formula	symmetry	theory	mean Ga–neighbor distance (6 nearest neighbors) [Å]
GaYIn$_{2}$Sc$_{4}$N$_{8}$	Immm	DFT (PBE)	2.241
ordered Sc$_{0.5}$Ga$_{0.5}$N	P2/m	DFT (PBEsol)	2.158